Simulation summary

gaseous InMe2(OtBu), name: (tert-butoxo)dimethylindium; ωB97X-D3(BJ); energy of zero-point vibrations: 5.369 eV
thermal atomic layer deposition of CoAl on the Al/Co-terminated CoAl(110) surface using cobalt acetylacetonate (Co(acac)2) followed by Al(CH3)3 and then H2, doses: 10 Pa for 2 s then 100 Pa for 10 s then 100 Pa for 10 s, with 5 s purges, acac: acetylacetonate; a mean-field microkinetic model on r2SCAN+rVV10//rev-vdW-DF2 (worse than guessing on published processes) (remark: this model missed its lab check; the model has no sink for the precursor's carbon, so any that stays limits growth; the precursor may be bound too weakly, as this method favours another spin; the slab's lower magnetic state isn't used; no growth of CoAl, with solid Al2O3 favoured; that may be false, as this functional puts deposition too far uphill; not yet steady); net GPC (Al, 200 °C): 0.16 atoms/nm²; net GPC (Co, 200 °C): 0.00 atoms/nm²
amorphous In-Ga mixed oxide with a molar In-to-Ga ratio of 2:1, O atom (bonded to 2 In and 2 Ga at 1.94 to 2.22 Å), undefected host, quenched structure no. 1; LAK on r2SCAN geometries (remark: such values missed their lab check; a learned potential made the glass); C_Q (e²qQ/h) of ¹⁷O: -2.15 MHz
V_O–F complex near the a-SiO2/a-InGaZnO4 interface, model 2, a-SiO2 side of interface 2, d = 5.7 Å; HSE06 (remark: one site in one model); net spin moment, q = 0: 1 Bohr magnetons; nearest-neighbour distance of the F atom (F–Si), q = 0: 1.572 angstrom; partial charge of the fluorine atom from intrinsic atomic orbitals, charge state 0: -0.54 e; largest Hirshfeld atomic magnetic moment, on Si, in charge state 0: 0.59 Bohr magnetons
the gas-phase ion-pair formation e⁻ + RuCl(OH) → RuCl⁺ + OH⁻ + e⁻; r2SCAN-D4//ωB97X-D3(BJ) (remark: not checked against measurements); minimum energy thermochemically required for the reaction at 0 K: 10.40 eV
OsSi (Pm-3m), carbon interstitial defect (C_i); RPBE (remark: not checked against measurements); formation energy above that of the most favorable C site, at the Os-rich extreme where the formation energy of a native defect falls to zero: 1.24 eV; formation energy above that of the most favorable C site, at the Si-rich extreme where the formation energy of a native defect falls to zero: 1.09 eV; ΔEf relative to the most stable C site (midpoint chemical potentials): 0.30 eV
clean Mo(110), Mo(CO)6 adsorbed on a full inhibitor layer of pivalic acid (bound by tBuCOOH → C5H9O* + O* + ½ H2; 2.6 per nm²), slab cell with a surface area of 1.54 nm²; r2SCAN+rVV10; nearest-neighbour distance from the molecule's O to inhibitor H: 2.51 angstrom; vertical distance of the precursor's Mo above the undisturbed layer's highest heavy atom: 2.9 angstrom; Bader net charge of the adsorbate: -0.03 e
rhombohedral Sb2Te3 (R-3m), interstitial Cu; DD-RSH-CAM + a hydrogenic model with r2SCAN's band mass (remark: an unsure finite-size correction; a lower state may be missing; spin-orbit coupling matters here, and is left out; less sure for a partly filled d or f shell; this method missed its lab check); (+1/0) thermodynamic transition level above the valence band edge: 0.28 eV; (+1/0) thermodynamic transition level below the conduction band edge: 0.00 eV
wurtzite Al0.67Sc0.33N with Be on 18.8% of the cation sites and compensating vacancies on 6.25% of the N sites, stress-free, one quasi-random Al23Sc16Be9N45 cell; r2SCAN+rVV10; Bader charge of Al (average): 2.49 e; Bader charge of Sc (average): 1.88 e; Bader charge of Be (average): 1.72 e; Bader charge of N (average): -2.29 e
an extra F atom in amorphous TiN, mean over cells, most stable site half filled in equilibrium with ideal F2 gas; r2SCAN (remark: not checked against measurements; a cell of the glass isn't fully settled; a most stable site has a host atom moved to another place, and a lower one may have been missed; a learned potential made the glass); log10 of the gas pressure in bar at 25 °C: -146.5; log10 of the gas pressure in bar at 100 °C: -115.4; log10 of the gas pressure in bar at 400 °C: -60.3
SiI3OC(CH3)(CHC(CH3)(O)) adsorbed on Si-terminated MnP-type RhSi(011) (axes b < a < c); r2SCAN+rVV10//rev-vdW-DF2 (remark: the same calculation in rev-vdW-DF2 missed its lab check on binding energies; a lower, chelated state may have been missed); Gibbs adsorption energy within the harmonic approximation at 200 °C and 10 Pa: -1.20 eV; Gibbs adsorption energy within the harmonic approximation at 300 °C and 10 Pa: -0.87 eV; Gibbs adsorption energy within the harmonic approximation at 400 °C and 10 Pa: -0.55 eV
bimolecular surface reaction of Al(CH3)2 and RuOF4 adsorbates to Al(CH3)2F and RuOF3 adsorbates on the (0001) face of ruthenium; RPBE//rev-vdW-DF2 (remark: no saddle, as the path falls straight to the products; a reactant or product has no intact minimum; further bonds break past the saddle); barrier along the proposed path, relative to the separately adsorbed reactants: 0.00 eV
C2H6(a) → C2H5(a) + H(a) on the Si-terminated (112) face of the tetragonal polymorph of MoSi2; harmonic transition-state theory on r2SCAN+rVV10//rev-vdW-DF2 (remark: the same calculation in rev-vdW-DF2 missed its lab check on barriers); log₁₀ of the forward rate constant kf (s⁻¹) at 200 °C: -1.6; log₁₀ of the forward rate constant kf (s⁻¹) at 300 °C: 0.7; log₁₀ of the forward rate constant kf (s⁻¹) at 400 °C: 2.2; log10 of the reverse rate constant in s⁻¹ at 300 °C, per site at unit coverages: -6.4; log10 of the reactive uptake coefficient per gas-surface collision at T = 300 °C: -11.3
clean Cu(111), reaction [C2H5O]* + Hf(NEtMe)4 → NEtMe* + [C2H5O]Hf(NEtMe)3 (Hf(NEtMe)4 = tetrakis(ethylmethylamido)hafnium) at a full inhibitor layer of ethanol (bound by EtOH → C2H5O* + ½ H2; 4.7 per nm²), 1.48 nm² periodic slab, gas held at 10 Pa; transition-state theory on rev-vdW-DF2//r2SCAN+rVV10 (remark: not checked against measurements; from a constrained structure, not a true saddle; with estimated vibrations); Arrhenius activation energy of the reaction from the adsorbed state at 250 °C: 0.99 eV; common logarithm of the forward reaction rate coefficient (per second, from the adsorbed state) at 250 °C: 2.8; log10 of the reactive sticking coefficient at 250 °C: -12.6
V_O with added N near the a-HfO2/a-In3GaZn2O8 interface, a-In3GaZn2O8 side of interface 1, d = 2.9 Å; HSE06 (remark: one site in one model; the glass itself may hold the carrier; this method missed its lab check); (+2/-1) charge transition level above the VBM of amorphous In3GaZn2O8: 1.53 eV
clean Co(0001), ordered monolayer of the sulfonic acid C8H18O3S (R-SO3H → RSO3* + ½ H2, R = octyl), 4.76 molecules/nm², 1 per cell; optB88-vdW on rev-vdW-DF2 geometries (remark: this kind of calculation missed its lab check; such changes were mostly too negative; noisy by about 0.05 eV); change in work function after coating (Δφ): -0.76 eV